First-principles data

Sc6As5Se in C2/m by MACE-MPA-0 (machine-learned potential) => average volume per atom 20.6 Å³/atom
BaCaCdPAs in Cmc21 by DFT (r2SCAN) => cell length a 4.401 Å, lattice parameter b 17.51 Å, unit cell dimension c 7.191 Å, density 4.743 g/cm³, mean nearest-neighbour distance 2.833 Å, average distance from Ca to its 9 nearest neighbors 3.189 Å
Mg2Sn2P3As in C2, Ag substituting for Mg, 1 in 12 by r2SCAN+rVV10 => calculated width of the largest electronic gap close to E_F 1.309 eV, calculated E_LUMO − E_HOMO 0.000 eV
CaTa3O8 in Cm by MACE-MPA-0 (machine-learned potential) => compression modulus 126 GPa
WPd12Sn3 in P4/mmm by mBEEF => average DOS within approximately ±0.4 eV of the Fermi level 0.510 states/eV per atom
V2WSi2 in P4/mbm, (100) surface plane, 16.1 Å film by DFT-PBEsol => average DOS within approximately ±0.2 eV of the Fermi level 0.786 states/eV per atom
HfRu2Ge in Fm-3m, Pb substituting for Ge, 1 in 8 by DFT-PBEsol => average DOS within approximately ±0.4 eV of the Fermi level 0.194 states/eV per atom
strontium nickelate in Pnma, (001) surface plane, 8.0 Å film by hybrid DFT (HSE06) => average DOS within approximately ±0.2 eV of the Fermi level 0.095 states/eV per atom, spin polarisation near the Fermi level 100 %, highest spin moment of any atom 0.910 μ_B